tetragonal Ba2Au4InBi3 in P-4m2, No. 115 was studied in r²SCAN+rVV10, where its Ba 5d partial density of states at the Fermi level per eV per Ba atom equals 0.30, its Au 5d partial density of states at the Fermi level per eV per Au atom equals 0.096, its In 5s partial density of states at the Fermi level per eV per In atom equals 0.13, its In 5p partial density of states at the Fermi level per eV per In atom equals 0.51, its Bi 6s partial density of states at the Fermi level per eV per Bi atom equals 0.020 and its Bi 6p partial density of states at the Fermi level per eV per Bi atom equals 0.43.
Ni2ZnGa2 in P-3m1 was studied in DFT (r2SCAN), where its Ni 3d partial density of states at the Fermi level per eV per Ni atom equals 0.44, its Zn 3d partial density of states at the Fermi level per eV per Zn atom equals 0.017, its Ga 4s partial density of states at the Fermi level per eV per Ga atom equals 0.048 and its Ga 4p partial density of states at the Fermi level per eV per Ga atom equals 0.29.
CrMo2Te6 in C2/m was studied in r²SCAN+rVV10, where its Cr 3d partial density of states at the Fermi level per eV per Cr atom equals 0.26, its Mo 4d partial density of states at the Fermi level per eV per Mo atom equals 0.34, its Te 5s partial density of states at the Fermi level per eV per Te atom equals 0.008 and its Te 5p partial density of states at the Fermi level per eV per Te atom equals 0.29.
Ba4Au2N in P21/m was studied in DFT (r2SCAN), where its Ba 5d partial density of states at the Fermi level per eV per Ba atom equals 0.58, its Au 5d partial density of states at the Fermi level per eV per Au atom equals 0.019 and its N 2p partial density of states at the Fermi level per eV per N atom equals 0.20.
Nb4AuIn in Cmmm was studied in DFT (r2SCAN), where its Nb 4d partial density of states at the Fermi level per eV per Nb atom equals 0.66, its Au 5d partial density of states at the Fermi level per eV per Au atom equals 0.12, its In 5s partial density of states at the Fermi level per eV per In atom equals 0.038 and its In 5p partial density of states at the Fermi level per eV per In atom equals 0.31.
Within DFT (r2SCAN), tetragonal Ca2MgPt3Zn4 in P-4m2, No. 115 is found to have a Ca 3d partial density of states at the Fermi level per eV per Ca atom of 0.32, a Pt 5d partial density of states at the Fermi level per eV per Pt atom of 0.17 and a Zn 3d partial density of states at the Fermi level per eV per Zn atom of 0.007.
orthorhombic Sr3Ni2Ga3 in Cmcm, No. 63 was studied in DFT (r2SCAN), where its Sr 4d partial density of states at the Fermi level per eV per Sr atom equals 0.36, its Ni 3d partial density of states at the Fermi level per eV per Ni atom equals 0.47, its Ga 4s partial density of states at the Fermi level per eV per Ga atom equals 0.033 and its Ga 4p partial density of states at the Fermi level per eV per Ga atom equals 0.56.
Zr4AlC2S in P-6m2 was studied in DFT (r2SCAN), where its Zr 4d partial density of states at the Fermi level per eV per Zr atom equals 0.37, its Al 3p partial density of states at the Fermi level per eV per Al atom equals 0.13, its C 2p partial density of states at the Fermi level per eV per C atom equals 0.024 and its S 3p partial density of states at the Fermi level per eV per S atom equals 0.022.
Within r²SCAN+rVV10, monoclinic Y4Bi2AsS in P2/m, No. 10 is found to have an Y 4d partial density of states at the Fermi level per eV per Y atom of 0.43, a Bi 6s partial density of states at the Fermi level per eV per Bi atom of 0.002, a Bi 6p partial density of states at the Fermi level per eV per Bi atom of 0.11, an As 4s partial density of states at the Fermi level per eV per As atom of 0.004, an As 4p partial density of states at the Fermi level per eV per As atom of 0.060 and a S 3p partial density of states at the Fermi level per eV per S atom of 0.043.
beta-FeB in Pnma was studied in DFT (r2SCAN), where its Fe 3d partial density of states at the Fermi level per eV per Fe atom equals 0.69 and its B 2p partial density of states at the Fermi level per eV per B atom equals 0.11.
Within DFT (r2SCAN), tetragonal La2AuIn7 in P4mm, No. 99 is found to have a La 5d partial density of states at the Fermi level per eV per La atom of 0.45, a La 4f partial density of states at the Fermi level per eV per La atom of 0.14, an Au 5d partial density of states at the Fermi level per eV per Au atom of 0.066, an In 5s partial density of states at the Fermi level per eV per In atom of 0.061 and an In 5p partial density of states at the Fermi level per eV per In atom of 0.14.
Within DFT (r2SCAN), La5Mg4Al4 in I4/m is found to have a La 5d partial density of states at the Fermi level per eV per La atom of 1.07, a La 4f partial density of states at the Fermi level per eV per La atom of 0.085 and an Al 3p partial density of states at the Fermi level per eV per Al atom of 0.49.
Within DFT (r2SCAN), orthorhombic Mn6Co5Ga in Cmmm, No. 65 is found to have a Mn 3d partial density of states at the Fermi level per eV per Mn atom of 0.36, a Co 3d partial density of states at the Fermi level per eV per Co atom of 0.38, a Ga 4s partial density of states at the Fermi level per eV per Ga atom of 0.025 and a Ga 4p partial density of states at the Fermi level per eV per Ga atom of 0.13.
tetragonal Mg3WRh4 in I4/mmm, No. 139 was studied in DFT (r2SCAN), where its W 5d partial density of states at the Fermi level per eV per W atom equals 0.46 and its Rh 4d partial density of states at the Fermi level per eV per Rh atom equals 0.25.
Within DFT (r2SCAN), tetragonal BaSrRh2N2 in P-4m2, No. 115 is found to have a Ba 5d partial density of states at the Fermi level per eV per Ba atom of 0.18, a Sr 4d partial density of states at the Fermi level per eV per Sr atom of 0.16, a Rh 4d partial density of states at the Fermi level per eV per Rh atom of 0.55 and a N 2p partial density of states at the Fermi level per eV per N atom of 0.28.
Within DFT (r2SCAN), Ba2Eu3Si7 in P-62m is found to have a Ba 5d partial density of states at the Fermi level per eV per Ba atom of 0.39, a Eu 5d partial density of states at the Fermi level per eV per Eu atom of 0.45, a Eu 4f partial density of states at the Fermi level per eV per Eu atom of 0.48 and a Si 3p partial density of states at the Fermi level per eV per Si atom of 0.13.
Within DFT (r2SCAN), orthorhombic EuNi2P4 in Fddd, No. 70 is found to have a Eu 5d partial density of states at the Fermi level per eV per Eu atom of 0.21, a Eu 4f partial density of states at the Fermi level per eV per Eu atom of 0.59, a Ni 3d partial density of states at the Fermi level per eV per Ni atom of 0.47 and a P 3p partial density of states at the Fermi level per eV per P atom of 0.22.
Within DFT (r2SCAN), tetragonal Pt2NiAl in P4/mmm, No. 123 is found to have a Pt 5d partial density of states at the Fermi level per eV per Pt atom of 0.29, a Ni 3d partial density of states at the Fermi level per eV per Ni atom of 0.72 and an Al 3p partial density of states at the Fermi level per eV per Al atom of 0.094.
HfVP in Pnma was studied in DFT (r2SCAN), where its Hf 5d partial density of states at the Fermi level per eV per Hf atom equals 0.41, its V 3d partial density of states at the Fermi level per eV per V atom equals 0.69 and its P 3p partial density of states at the Fermi level per eV per P atom equals 0.063.
Within DFT (r2SCAN), orthorhombic In4SnBi in Pmma, No. 51 is found to have an In 5s partial density of states at the Fermi level per eV per In atom of 0.098, an In 5p partial density of states at the Fermi level per eV per In atom of 0.30, a Sn 5s partial density of states at the Fermi level per eV per Sn atom of 0.055, a Sn 5p partial density of states at the Fermi level per eV per Sn atom of 0.45, a Bi 6s partial density of states at the Fermi level per eV per Bi atom of 0.035 and a Bi 6p partial density of states at the Fermi level per eV per Bi atom of 0.42.
rhombohedral La2Co2Zn15 in R-3m, No. 166 was studied in DFT (r2SCAN), where its La 5d partial density of states at the Fermi level per eV per La atom equals 0.83, its La 4f partial density of states at the Fermi level per eV per La atom equals 0.091, its Co 3d partial density of states at the Fermi level per eV per Co atom equals 0.77 and its Zn 3d partial density of states at the Fermi level per eV per Zn atom equals 0.008.
orthorhombic Nb3RhN in Cmcm, No. 63 was studied in DFT (r2SCAN), where its Nb 4d partial density of states at the Fermi level per eV per Nb atom equals 0.92, its Rh 4d partial density of states at the Fermi level per eV per Rh atom equals 0.69 and its N 2p partial density of states at the Fermi level per eV per N atom equals 0.074.
tetragonal YCuPH in P4/nmm, No. 129 was studied in DFT (r2SCAN), where its Y 4d partial density of states at the Fermi level per eV per Y atom equals 0.031, its Cu 3d partial density of states at the Fermi level per eV per Cu atom equals 0.026, its P 3p partial density of states at the Fermi level per eV per P atom equals 0.062 and its H 1s partial density of states at the Fermi level per eV per H atom equals 0.00.
Within r²SCAN+rVV10, monoclinic La4BiTe2S in P2/m, No. 10 is found to have a La 5d partial density of states at the Fermi level per eV per La atom of 0.72, a La 4f partial density of states at the Fermi level per eV per La atom of 0.15, a Bi 6s partial density of states at the Fermi level per eV per Bi atom of 0.003, a Bi 6p partial density of states at the Fermi level per eV per Bi atom of 0.096, a Te 5s partial density of states at the Fermi level per eV per Te atom of 0.003 and a Te 5p partial density of states at the Fermi level per eV per Te atom of 0.074.